DFT results

[DFT (LDA)] beta-Si3N4 [P63/m], started as P63: structural energy difference relative to the P63/m form = 0.00 meV per atom
[WC] beta-Ge3N4 [No. 176], P63 starting geometry (remark: doubtful: it includes the strain energy of another functional's geometry): structural energy difference relative to the P63/m form = -0.01 meV per atom